First-principles data

At the PET-MAD-S 1.6 (machine-learned potential) level, ordered GaAs0.75P0.25 (space group Cm) (under biaxial strain of -1% in the (001) plane) shows a strain energy Es of 1.947 meV per atom and a mean in-plane stress σ∥ (positive = tensile) of -1.394 GPa.
According to CHGNet 0.3.0+D3(BJ) (machine-learned potential), γ-CuCl (under biaxial strain of -1.5% in the (110) plane) has a strain energy Es of 1.995 meV per atom and a mean in-plane stress σ∥ (positive = tensile) of -0.694 GPa.
At the PBE level, BaSrHfZrO6 (space group F-43m) (-2% biaxial strain in the (001) plane) shows a strain energy Es of 14.28 meV per atom and a mean in-plane stress σ∥ (positive = tensile) of -7.919 GPa.
At the r2SCAN+D3(BJ) level, tetragonal perovskite NbKO3 (uniaxial [100] strain of +2.4%, laterally clamped) shows a strain energy Es of 8.515 meV per atom and a uniaxial stress (+ tensile, − compressive) of 8.565 GPa.
At the PBE level, WZn4O7 (space group F-43m) ((111) biaxial strain, ε∥ = +2%, ε⊥ = 0) (remark: doubtful: it includes the strain energy of another functional's geometry) shows a strain energy Es of -33.98 meV per atom.
According to r2SCAN+rVV10, 2H-WSSe (space group P6_3mc) (shear strain of +3% between the [1-100] and [11-20] directions) has a strain energy Es of 4.831 meV per atom and a shear stress σs of 2.660 GPa.
At the PET-OMat-S+D3(BJ) (machine-learned potential) level, ordered W0.5Mo0.5S2 (space group P-6m2) (under biaxial strain of +2.25% in the (0001) plane) shows a strain energy Es of 14.42 meV per atom and a mean in-plane stress σ∥ (positive = tensile) of 5.693 GPa.
According to EAM (force field), Ag3Pd (space group I4/mmm) (uniaxially strained by +1.5% along [001]) has a strain energy Es of 0.620 meV per atom and a uniaxial stress (+ tensile, − compressive) of 0.817 GPa.